First-principles data

Crystal; Symmetry; System; Method; Remark; Result
PtTiZr; I4mm, tetragonal; -; DFT-r2SCAN; -; "mean density of states in a window of roughly ±0.2 eV centred on EF 0.540 states/eV per atom; ⟨vF⟩ 4.981 10⁵ m/s; direction-averaged ωp 4.702 eV; in-plane Drude plasma frequency 5.005 eV; Drude ħω_p (c-axis component) 4.026 eV; orientationally averaged ρλ figure of merit 12.18 10⁻¹⁶ Ω m²"
Sr2NiCuSb2; P-6m2; +2.4% biaxial strain in the (0001) plane, other dimensions held; TASK; -; mean density of states in a window of roughly ±0.2 eV centred on EF 0.598 states/eV per atom
WMoRh2; Pmm2; -; AM05; -; mean density of states in a window of roughly ±0.2 eV centred on EF 0.757 states/eV per atom
LaGa3Al4; P4/mmm; -; DFT-HSE06; -; mean density of states in a window of roughly ±0.2 eV centred on EF 0.341 states/eV per atom
SiNbC2; I41/amd, tetragonal; -; BEEF-vdW; -; mean density of states in a window of roughly ±0.2 eV centred on EF 0.416 states/eV per atom
CuGeBi; F-43m, cubic; -; TASK; -; "mean density of states in a window of roughly ±0.2 eV centred on EF 0.266 states/eV per atom; ⟨vF⟩ 7.044 10⁵ m/s"
PdPtAl2; P4/mmm, tetragonal; on the lattice of Mg2PtPd; TM; -; "mean density of states in a window of roughly ±0.2 eV centred on EF 0.417 states/eV per atom; ⟨vF⟩ 6.661 10⁵ m/s"
Al5P3Bi2; R3m, rhombohedral; on the lattice of Al5P3Sb2; BEEF-vdW; -; mean density of states in a window of roughly ±0.2 eV centred on EF 0.094 states/eV per atom
GaMnV; I4mm, tetragonal; -; DFT-r2SCAN; -; "mean density of states in a window of roughly ±0.2 eV centred on EF 0.960 states/eV per atom; ⟨vF⟩ 2.388 10⁵ m/s"
Zr3Mg; Pmm2, orthorhombic; -; LDA (VWN); doubtful: the average over energy may be far from the value at the Fermi level itself, and can even change the other way; mean density of states in a window of roughly ±0.2 eV centred on EF 1.179 states/eV per atom
Pt3Nb; P63/mmc, hexagonal; -; DFT-HSE06; -; mean density of states in a window of roughly ±0.2 eV centred on EF 0.406 states/eV per atom
RhPt2Al2; P-3m1; -; r2SCAN+SOC; -; mean density of states in a window of roughly ±0.2 eV centred on EF 0.213 states/eV per atom
gamma-titanium monoaluminide; -; +1.2% shear strain between [001] and [110]; DFT-PBEsol; -; "mean density of states in a window of roughly ±0.2 eV centred on EF 0.925 states/eV per atom; ⟨vF⟩ 3.616 10⁵ m/s; ΔE vs. the undeformed cell 0.856 meV/atom; shear stress σs 1.446 GPa"
AgCa3; Pm-3m, cubic; -; HISS; -; "mean density of states in a window of roughly ±0.2 eV centred on EF 0.679 states/eV per atom; ⟨vF⟩ 4.155 10⁵ m/s"
Zn4TaTi; P4/mmm, tetragonal; on the lattice of TiVZn4; r2SCAN+SOC; -; mean density of states in a window of roughly ±0.2 eV centred on EF 0.429 states/eV per atom
Pt2PdSrO6; Cmmm, orthorhombic; +1.5% biaxial strain in the (100) plane; SOGGA; -; "mean density of states in a window of roughly ±0.2 eV centred on EF 0.232 states/eV per atom; ΔE vs. the undeformed cell 4.661 meV/atom; average in-plane normal stress (+ tensile, − compressive) 4.043 GPa"
Au3Ta; Pmmm, orthorhombic; -; DFT-r2SCAN; -; "mean density of states in a window of roughly ±0.2 eV centred on EF 0.555 states/eV per atom; ⟨vF⟩ 5.497 10⁵ m/s; direction-averaged ωp 5.640 eV; orientationally averaged ρλ figure of merit 10.66 10⁻¹⁶ Ω m²; energy per atom referenced to the P4/mmm structure 71.66 meV/atom"
Si2GeSn; P3m1, trigonal; -3% biaxial strain in the (10-10) plane; LDA+SOC; -; "mean density of states in a window of roughly ±0.2 eV centred on EF 0.151 states/eV per atom; ⟨vF⟩ 4.345 10⁵ m/s"
NiIr5; P4/mmm, tetragonal; +2% biaxial strain in the (110) plane, other dimensions held; DFT-HSE06; -; "mean density of states in a window of roughly ±0.2 eV centred on EF 0.706 states/eV per atom; ΔE vs. the undeformed cell 26.53 meV/atom; average in-plane normal stress (+ tensile, − compressive) 14.80 GPa"
WVS4; Amm2, orthorhombic; on the lattice of NbWS4; r2SCAN+D3(BJ); -; "mean density of states in a window of roughly ±0.2 eV centred on EF 0.230 states/eV per atom; spin polarization near the Fermi level -44.73 %; maximum spin magnetic moment on a single atom 1.008 μ_B"
CuBa2O2F2; I4/mmm, tetragonal; +1.8% shear strain between [110] and [001]; WC; -; "mean density of states in a window of roughly ±0.2 eV centred on EF 0.109 states/eV per atom; ΔE vs. the undeformed cell 0.414 meV/atom; shear stress σs 0.467 GPa"
InRu3Ta2; P4/mmm, tetragonal; -; DFT (LDA); -; mean density of states in a window of roughly ±0.2 eV centred on EF 0.687 states/eV per atom
Pt7Te; Fm-3m, cubic; -; DFT-PBEsol; -; "mean density of states in a window of roughly ±0.2 eV centred on EF 1.373 states/eV per atom; G_VRH 31.36 GPa; modulus of elasticity (Hill average) 90.24 GPa; C11 277.5 GPa; C12 229.5 GPa; C44 37.51 GPa"
CrGeS2; R-3m, rhombohedral; -; HSE12s; not the ground state; "mean density of states in a window of roughly ±0.2 eV centred on EF 0.167 states/eV per atom; spin polarization near the Fermi level 13.16 %; maximum spin magnetic moment on a single atom 2.972 μ_B"